Simulation summary

Calculations on TiZrCN in R3m with OFR2 yield a DOS near EF (about ±0.2 eV) of 0.303 states/eV per atom and an average Fermi velocity of 6.594 10⁵ m/s.

With PBEsol, we obtain for SrPd2Al in P63/mmc (remark: without LO-TO splitting) a highest-frequency Γ mode without LO–TO splitting of 302 cm⁻¹.